With DFT (LDA), we obtain for AlNbO<sub>4</sub> (C2/c) an effective mass of electrons of 3.50 mₑ. With DFT (LDA), we obtain for NaSbN<sub>2</sub> (R-3m) an effective mass of electrons of 0.20 mₑ. Calculations on BN (P-6m2) with LDA (VWN) yield an effective mass of electrons of 0.81 mₑ. With DFT (LDA), we obtain for α-Zr<sub>2</sub>N<sub>2</sub>S (+2% biaxial strain in the (0001) plane, other dimensions held) an effective mass of electrons of 0.44 mₑ. With DFT (LDA), we obtain for CaO (+1.6% uniaxial strain along [111]) an effective mass of electrons of 0.55 mₑ. As measured, unstrained CaO (phase not stated) has an electron mass of 0.68 m_e (700 to 800 K, polaron, Hall mobility). Calculations on Cs<sub>2</sub>HgO<sub>2</sub> (I4/mmm) with GLLB-SC yield an effective mass of electrons of 0.94 mₑ. With DFT (LDA), we obtain for Li<sub>4</sub>Cl<sub>3</sub>F (Pm-3m) an effective mass of electrons of 0.48 mₑ. Calculations on Li<sub>2</sub>ZrN<sub>2</sub> (P-3m1) with DFT (PBE) yield an effective mass of electrons of 0.72 mₑ. Calculations on Mg<sub>3</sub>HgSe<sub>4</sub> (P-43m) with DFT (PBEsol) yield an effective mass of electrons of 0.13 mₑ. With DFT (PBEsol), we obtain for marcasite FeS<sub>2</sub> (Pnnm) (at 15 GPa) (remark: doubtful) an effective mass of electrons of 1.42 mₑ. With DFT (LDA), we obtain for fluorite-type BaCl<sub>2</sub> an effective mass of electrons of 0.87 mₑ. With DFT (r2SCAN), we obtain for Mg8SiGe3 (Pm-3m) an effective mass of electrons of 0.24 mₑ. With DFT (PBEsol), we obtain for Cd2TiSnO6 (R3) an effective mass of electrons of 0.32 mₑ. Calculations on zinc-blende BP (F-43m) (+2.4% uniaxial strain along [001], other dimensions held) with GFN1-xTB (tight binding) yield an effective mass of electrons of 0.53 mₑ. In the lab, unstrained BP (zincblende, F-43m) shows an electron mass of 0.67 m_e (300 K). With DFT (PBE), we obtain for β-SiC (+2% uniaxial strain along [001], other dimensions held) an effective mass of electrons of 0.30 mₑ. Experiment gives unstrained SiC (zincblende, F-43m) an electron mass of 0.31 m_e. Calculations on InAl<sub>3</sub>P<sub>4</sub> (R3m) (on the lattice of InAl3As4) with DFT (LDA) (remark: doubtful) yield an effective mass of electrons of 0.34 mₑ.